Calculated properties

Task: estimate the PET-OMat-S (machine-learned potential) result for C2 Pb3 Si3 [P3m1].
Answer: E_form 0.3 eV per atom